* TaGaOCl₄ (C2), sheet, 2 layers thick: rVV10 ionisation energy 7.22 eV
* (010) Ga₅AlP₄As₂ surface (Cm), film thickness 5.8 Å: r2SCAN+D3(BJ)-ATM ionisation energy 5.67 eV
* (010) ScWN₃ surface (P2₁/m), film thickness 3.5 Å: optB88-vdW ionisation energy 4.44 eV
* CoCrS₂Br₂ (P2₁/m), sheet, number of layers: 1: r2SCAN+rVV10 ionisation energy 6.39 eV
* K₂VBr₆, (111) film, thickness t ≈ 12 Å (ordered-cell indices), Cs substitution at the outermost K sites: HSE ionisation energy 6.47 eV
* (110) Cd₂OS surface (Cmc2₁), film thickness 3.5 Å: HSE ionisation energy 6.57 eV
* Cs2PdH4 (P42/mnm), (100) surface, 15.3 Å film: WC ionisation energy 4.03 eV
* HgZn3S3Te (P3m1), (11-20) surface, 6.0 Å film: EV93 ionisation energy 5.31 eV
* (100) ordered Cd₀.₂Hg₀.₈Te surface (Imm2), film thickness 6.9 Å: r²SCAN (remark: doubtful: the cells may differ in a second way, such as a distortion that only some of them made, so their differences needn't come from the stated change) ionisation energy 5.15 eV
* (100) Ca₂ZrO₄ surface (Pbam), film thickness 11.4 Å: HSE ionisation energy 6.63 eV
* ZrF4, neutral F vacancy in a sheet, 40-atom cell: optB88-vdW ionisation energy 3.96 eV
* Bi₂SSe₂, sheet: HSE (remark: doubtful) ionisation energy 6.80 eV
* CaMgTaN3 (P21/m), (001) surface, 7.7 Å film: BEEF-vdW ionisation energy 5.15 eV
* (110) ordered PbSe₀.₅Te₀.₅ surface (P2/m), film thickness 11.5 Å: r²SCAN ionisation energy 4.85 eV
* MgLu2TiO6 (P21/c), (010) surface, 8.3 Å film: r²SCAN ionisation energy 6.20 eV
* Cs2TlCl5 (I4mm), (100) surface, 11.6 Å film: r²SCAN ionisation energy 7.51 eV